We ran DFT (PBE) on orthorhombic Nd2Zn3Tl3 (Pmmm, #47) ((010)-plane biaxial strain: +0.8%) and found that its net magnetization is 0.94 μ_B/atom.
When 3R-niobium(IV) selenide ((0001)-plane biaxial strain: -3%) is calculated with optB88-vdW, the DOS near EF (about ±0.2 eV) is 0.901 states/eV per atom, the Fermi velocity averaged over the Fermi surface is 2.417 10⁵ m/s, the strain energy Es is 23.56 meV/atom and the avg. in-plane stress (+ = tension) is -5.794 GPa.
We ran DFT (PBEsol) on monoclinic ScInAl4N6 (Cm, #8) ((010)-plane biaxial strain: +0.75%) and found that its lattice parameter a is 5.674 Å, its cell parameter along the b axis is 9.734 Å, its lattice constant c is 5.151 Å, its mass per unit volume is 4.106 g/cm^3, its mean NN distance is 1.939 Å and its distance from nitrogen to the closest atom in its first coordination shell is 1.896 Å.
When orthorhombic Hg4Sn2S4TeSe (Amm2, #38) is calculated with PET-OMAD-S (machine-learned potential), the cell volume per atom is 23.0 A^3/atom.